Computed values

Q: What does DFT-r2SCAN give for Ru2CrGe (P4/mmm)?
A: The mean imaginary part of the interband dielectric function from 800 to 2500 nm is 31.